Sc₃SiSe₂(010) surface (C2/c), 11.4 Å film
functional: HSE06
density of states within about 0.2 eV of the Fermi level: 0.441 states/eV per atom

Rh₆Ta₇(101̄1) surface (R3̄m), 13.3 Å film
functional: MVS
density of states within about 0.2 eV of the Fermi level: 0.959 states/eV per atom